{"compound": "Na₂CuTaS₄", "space_group": "I4̄2m", "method": "DFT-r2SCAN", "calculated smallest direct gap [eV]": 1.707}
{"compound": "Ga₆PAs₅", "space_group": "C222", "method": "DFT (LDA)", "volume [Å³ per atom]": 21.8}
{"compound": "NaN3", "space_group": "R-3m", "measured": "electronic permittivity 2.2, refractive index 1.38 (in the basal plane), size of the birefringence 0.36 (at 589 nm)", "method": "DFT-PBEsol", "lowest optical phonon at the zone centre (negative if imaginary) [cm⁻¹]": 126.6, "mean electronic relative permittivity": 2.347, "long-wavelength refractive index (mean over directions)": 1.532, "birefringence (extraordinary less ordinary index)": 0.430}
{"compound": "Ca2Ga2In", "space_group": "Immm", "method": "r2SCAN+SOC", "formation energy [eV per atom]": -0.50}
{"compound": "HfSn₂Se₅Te", "space_group": "Cm", "system": "on the lattice of HfPt2Se5Te", "method": "DFT (LDA)", "density of states within about 0.2 eV of the Fermi level [states/eV per atom]": 0.169}
{"compound": "MoMnIrSi", "space_group": "Imm2", "method": "SOGGA", "net magnetic moment [μB per atom]": 0.54}
{"compound": "Zr3N2", "space_group": "R-3m", "system": "at 4.5 GPa", "method": "DFT-HSE06", "remark": "doubtful: the average over energy may be far from the value at the Fermi level itself, and can even change the other way", "density of states within about 0.2 eV of the Fermi level [states/eV per atom]": 0.294}
{"compound": "Lu₃CuO₆", "space_group": "P1̄", "method": "DD-r2SCANH+SOC", "calculated smallest direct gap [eV]": 2.712}